According to HSE06 on r²SCAN geometries, an O atom (bonded to 1 In, 2 Ga and 1 Zn; 3.37 Å from the defect) at an O vacancy holding one H (charge +1; as H on metal; the missing O was bonded to 2 In and 2 Zn; nearest metals Zn at 1.7 Å, In at 2.3 Å, Zn at 2.4 Å, In at 2.8 Å and Zn at 4.3 Å) in low-density a-InGaZnO4 model with ρ = 5.24 g·cm⁻³ (remark: such values missed their lab check; a learned potential made the glass; includes a lasting rearrangement of the glass) has a C_Q(¹⁷O) of -0.88 MHz.